Task: estimate the r2SCAN+rVV10 result for trigonal Ge<sub>2</sub>V<sub>2</sub>Te<sub>5</sub> (P-3m1) (P-3m1-type order, 43% pairs of dissimilar atoms) (remark: doubtful).
Answer: N(E) within ~0.4 eV of E<sub>F</sub> 0.589 states/eV per atom and spin polarisation in the vicinity of the Fermi level 79.98 %

Q: What does PBEsol give for HfNb3O8 (Cm) (on the lattice of HfTi3O8)?
A: The N(E) within ~0.4 eV of E<sub>F</sub> is 0.337 states/eV per atom.